DFT results

We ran hybrid DFT (HSE06) on Ru on Ga's site in zinc-blende GaP (F-43m) (charge +1) (remark: from a small supercell, whose images affect the defect strongly) and found that its isotropic on-site force constant of Ru is 19.0 eV/Å².